Calculations on SrCu4Sb2 (R-3m) with r²SCAN+SOC yield a V/N of 19.4 Å³/atom.
Calculations on ordered HgS0.5Se0.25Te0.25 (Cm) with Stillinger-Weber (force field) yield a V/N of 27.8 Å³/atom.
With MS-PBEl, we obtain for intermetallic Pd3Al (I4/mmm) a V/N of 14.5 Å³/atom.
Calculations on Sn3Si2Ge (Cm) with DFT (PBEsol) (remark: doubtful: it relaxed to a cell whose proportions differ from the given one's by over 8%) yield a V/N of 27.3 Å³/atom.